Computed values

[r2SCAN] MnFeCo2 (P4/mmm, no. 123), (221) face: work function = 4.15 eV
[r2SCAN] V3Ru4Si (R-3m), (01-18) surface: work function = 4.66 eV
[r2SCAN] LaNiGa (Pnma, no. 62), (101) face, no spin: work function = 2.37 eV
[r2SCAN] Ra3RuO6 (C2/m, no. 12), (11-3) face: work function = 4.45 eV
[r2SCAN] Ti2V3C4 (C2/m, no. 12), (201) face: work function = 3.50 eV
[r2SCAN] Y3Ni2Si2 (Pbcm, no. 57), (100) face: work function = 3.16 eV
[r2SCAN] L12 TaRh3 (Pm-3m, no. 221), (111) face: work function = 4.94 eV
[r2SCAN] SrIr2In5 (Immm, no. 71), (011) face: work function = 3.05 eV
[r2SCAN] V4C3 (Cmmm, no. 65), (201) face: work function = 4.25 eV
[r2SCAN] Li6MgGa2 (R-3m, no. 166), (11-23) face: work function = 3.29 eV
[r2SCAN] C15 HfCo2 (Fd-3m), (210) surface: work function = 4.00 eV
[r2SCAN] MnFeP2 (Pmc21), (110) surface: work function = 5.17 eV
[r2SCAN] MnIr2Ga4 (R-3m), (01-18) surface: work function = 4.65 eV
[r2SCAN] Hf2NbIn (Fm-3m, no. 225), (331) face: work function = 4.13 eV
[r2SCAN] Ir3Ge (I4/mcm, no. 140), (103) face: work function = 4.99 eV
[r2SCAN] CaNi3Zn2 (Cmmm, no. 65), (221) face, no spin: work function = 3.69 eV